Computed values

γ-TiAl (P4/mmm) (+3% biaxial strain in the (001) plane, other dimensions held) was studied in MEAM (force field), where its strain-induced change in total energy equals 21.99 meV atom⁻¹ and its mean in-plane normal stress in the tension-positive convention equals 6.609 GPa. Within DFT (PBE), the potassium telluride K2Te (#225) (+2% biaxial strain in the (001) plane, other dimensions held) is found to have a strain-induced change in total energy of 3.459 meV atom⁻¹ and a mean in-plane normal stress in the tension-positive convention of 0.603 GPa. Zn2STe (R3m) (+2.25% biaxial strain in the (0001) plane) was studied in DFT (PBE), where its strain-induced change in total energy equals 8.712 meV atom⁻¹ and its mean in-plane normal stress in the tension-positive convention equals 2.369 GPa. Within DFT (PBE), alpha-quartz SiO2 (P3121) (-1.2% biaxial strain in the (0001) plane) is found to have a strain-induced change in total energy of 1.040 meV atom⁻¹ and a mean in-plane normal stress in the tension-positive convention of -1.087 GPa. the zinc telluride ZnTe (+3% uniaxial strain along [111], other dimensions held) was studied in PET-MAD-S 1.6 (machine-learned potential), where its strain-induced change in total energy equals 7.117 meV atom⁻¹ and its uniaxial stress σ (positive in tension) equals 2.553 GPa. Within PET-OMat-S+D3(BJ) (machine-learned potential), the indium phosphide InP (+0.75% biaxial strain in the (001) plane) is found to have a strain-induced change in total energy of 0.682 meV atom⁻¹ and a mean in-plane normal stress in the tension-positive convention of 0.581 GPa. Ti2CS MAX phase (+2% biaxial strain in the (0001) plane) was studied in PET-OMat-S (machine-learned potential), where its strain-induced change in total energy equals 10.55 meV atom⁻¹ and its mean in-plane normal stress in the tension-positive convention equals 6.502 GPa. KLiSe (P4/nmm) (-0.75% biaxial strain in the (110) plane) was studied in DFT (PBEsol), where its strain-induced change in total energy equals 0.717 meV atom⁻¹ and its mean in-plane normal stress in the tension-positive convention equals -0.458 GPa. Within PET-OMat-S+D3(BJ) (machine-learned potential), zincblende CdS (+3.6% uniaxial strain along [111], other dimensions held) is found to have a strain-induced change in total energy of 9.308 meV atom⁻¹ and a uniaxial stress σ (positive in tension) of 3.215 GPa. Within EAM (force field), Zr2Ag intermetallic (#139) (+0.75% biaxial strain in the (001) plane) (remark: doubtful: it relaxed to a cell whose proportions differ from the given one's by over 8%) is found to have a strain-induced change in total energy of 0.119 meV atom⁻¹ and a mean in-plane normal stress in the tension-positive convention of 0.112 GPa. Within GFN1-xTB (tight binding), zincblende AlP (#216) (-4.5% biaxial strain in the (001) plane) is found to have a strain-induced change in total energy of 31.12 meV atom⁻¹ and a mean in-plane normal stress in the tension-positive convention of -5.457 GPa. Within PET-MAD-S 1.6 (machine-learned potential), the gallium aluminum arsenide Ga2AlAs3 (#119) (+0.75% uniaxial strain along [100]) is found to have a strain-induced change in total energy of 0.434 meV atom⁻¹ and a uniaxial stress σ (positive in tension) of 0.792 GPa.